{"formula": "Si3C", "sg": "Imm2, no. 44", "xc": "HSE06 hybrid DFT", "density of states N(E) averaged over approximately EF ± 0.2 eV [states/eV per atom]": 0.052}
{"formula": "MgSi", "sg": "P21/m, no. 11", "xc": "RPA@r2SCAN", "formation energy per atom [eV per atom]": 0.0}
{"formula": "ordered Mg0.5Cd0.5Te", "sg": "P-4m2, no. 115", "xc": "GGA-PBEsol", "remark": "without LO-TO splitting", "highest phonon wavenumber at q = 0 (without LO–TO splitting) [cm^-1]": 276}
{"formula": "GaAl2B2P5", "sg": "Imm2, no. 44", "case": "at the lattice parameters of GaAl2B2As5", "xc": "HSE06 hybrid DFT", "theoretical VBM–CBM gap [eV]": 1.5}